First-principles data

Compound	Case	Method	Remark	Result
an isolated pair of neutral Se and Hg atoms	lowest electronic state found, relative to the separate atoms	scalar-relativistic CCSD(T)	not checked against measurements	interatomic potential energy U(r) at r = 1.8 Å 5.289 eV; interatomic potential energy U(r) at r = 2 Å 1.474 eV; interatomic potential energy U(r) at r = 2.2 Å 0.142 eV; interatomic potential energy U(r) at r = 2.4 Å -0.115 eV
an isolated pair of neutral Na and Cl atoms	lowest electronic state found, relative to the separate atoms	scalar-relativistic CCSD(T)	not checked against measurements	interatomic potential energy U(r) at r = 0.4 Å 907.5 eV; interatomic potential energy U(r) at r = 0.45 Å 695.2 eV; interatomic potential energy U(r) at r = 0.5 Å 522.8 eV; interatomic potential energy U(r) at r = 0.6 Å 291.8 eV; interatomic potential energy U(r) at r = 0.7 Å 170.4 eV; interatomic potential energy U(r) at r = 0.8 Å 105.1 eV
an isolated pair of neutral Ti and Y atoms	lowest electronic state found, relative to the separate atoms	scalar-relativistic PBE0	not checked against measurements	interatomic potential energy U(r) at r = 0.25 Å 9039.5 eV; interatomic potential energy U(r) at r = 0.3 Å 5969.2 eV; interatomic potential energy U(r) at r = 0.35 Å 4102.1 eV; interatomic potential energy U(r) at r = 0.4 Å 2816.4 eV; interatomic potential energy U(r) at r = 0.45 Å 2004.6 eV; interatomic potential energy U(r) at r = 0.5 Å 1475.8 eV
isolated neutral Na–Na atom pair	lowest-energy state found, with respect to the isolated atoms	scalar-relativistic LDA	not checked against measurements	interatomic potential energy U(r) at r = 0.8 Å 89.77 eV; interatomic potential energy U(r) at r = 0.9 Å 54.60 eV; interatomic potential energy U(r) at r = 1 Å 33.03 eV; interatomic potential energy U(r) at r = 1.1 Å 20.19 eV; interatomic potential energy U(r) at r = 1.2 Å 12.55 eV; interatomic potential energy U(r) at r = 1.3 Å 7.951 eV
free pair of neutral neon and barium atoms	lowest-energy state found, with respect to the isolated atoms	scalar-relativistic LDA	not checked against measurements	interatomic potential energy U(r) at r = 2 Å 1.800 eV; interatomic potential energy U(r) at r = 2.2 Å 0.744 eV; interatomic potential energy U(r) at r = 2.4 Å 0.304 eV; interatomic potential energy U(r) at r = 2.6 Å 0.130 eV; interatomic potential energy U(r) at r = 2.8 Å 0.060 eV; interatomic potential energy U(r) at r = 3 Å 0.026 eV
an isolated pair of neutral N and Lu atoms	lowest electronic state found, relative to the separate atoms	scalar-relativistic r2SCAN	not checked against measurements	interatomic potential energy U(r) at r = 0.2 Å 7934.9 eV; interatomic potential energy U(r) at r = 0.25 Å 4820.5 eV; interatomic potential energy U(r) at r = 0.3 Å 3132.0 eV; interatomic potential energy U(r) at r = 0.35 Å 2103.9 eV; interatomic potential energy U(r) at r = 0.4 Å 1447.4 eV; interatomic potential energy U(r) at r = 0.45 Å 1022.3 eV
an isolated pair of neutral Fe and Tl atoms	lowest electronic state found, relative to the separate atoms	scalar-relativistic LDA	not checked against measurements; lacks spin-orbit coupling, which matters here	interatomic potential energy U(r) at r = 1.6 Å 11.81 eV; interatomic potential energy U(r) at r = 1.8 Å 3.390 eV; interatomic potential energy U(r) at r = 2 Å -0.249 eV; interatomic potential energy U(r) at r = 2.2 Å -1.784 eV; interatomic potential energy U(r) at r = 2.4 Å -2.359 eV
free pair of neutral yttrium and zirconium atoms	lowest-energy state found, with respect to the isolated atoms	scalar-relativistic LDA	not checked against measurements	interatomic potential energy U(r) at r = 0.3 Å 9633.0 eV; interatomic potential energy U(r) at r = 0.35 Å 6441.3 eV; interatomic potential energy U(r) at r = 0.4 Å 4539.5 eV; interatomic potential energy U(r) at r = 0.45 Å 3284.3 eV; interatomic potential energy U(r) at r = 0.5 Å 2343.0 eV; interatomic potential energy U(r) at r = 0.6 Å 1280.4 eV
free pair of neutral argon and manganese atoms	lowest-energy state found, with respect to the isolated atoms	scalar-relativistic r2SCAN	not checked against measurements	interatomic potential energy U(r) at r = 0.2 Å 8615.2 eV; interatomic potential energy U(r) at r = 0.25 Å 5419.1 eV; interatomic potential energy U(r) at r = 0.3 Å 3550.3 eV; interatomic potential energy U(r) at r = 0.35 Å 2405.5 eV; interatomic potential energy U(r) at r = 0.4 Å 1673.6 eV; interatomic potential energy U(r) at r = 0.45 Å 1202.2 eV
free pair of neutral boron and gold atoms	lowest-energy state found, with respect to the isolated atoms	scalar-relativistic MP2	not checked against measurements	interatomic potential energy U(r) at r = 1.1 Å 23.61 eV; interatomic potential energy U(r) at r = 1.2 Å 12.50 eV; interatomic potential energy U(r) at r = 1.3 Å 5.514 eV; interatomic potential energy U(r) at r = 1.4 Å 1.132 eV; interatomic potential energy U(r) at r = 1.5 Å -1.549 eV; interatomic potential energy U(r) at r = 1.6 Å -3.094 eV
free pair of neutral calcium and barium atoms	lowest-energy state found, with respect to the isolated atoms	scalar-relativistic r2SCAN	not checked against measurements	interatomic potential energy U(r) at r = 0.7 Å 631.0 eV; interatomic potential energy U(r) at r = 0.8 Å 405.9 eV; interatomic potential energy U(r) at r = 0.9 Å 274.0 eV; interatomic potential energy U(r) at r = 1 Å 188.8 eV; interatomic potential energy U(r) at r = 1.1 Å 128.8 eV; interatomic potential energy U(r) at r = 1.2 Å 88.83 eV
free pair of neutral niobium and gold atoms	lowest-energy state found, with respect to the isolated atoms	scalar-relativistic r2SCAN	not checked against measurements	interatomic potential energy U(r) at r = 0.35 Å 10843.3 eV; interatomic potential energy U(r) at r = 0.4 Å 7456.7 eV; interatomic potential energy U(r) at r = 0.45 Å 5205.7 eV; interatomic potential energy U(r) at r = 0.5 Å 3696.9 eV; interatomic potential energy U(r) at r = 0.6 Å 2010.0 eV; interatomic potential energy U(r) at r = 0.7 Å 1168.7 eV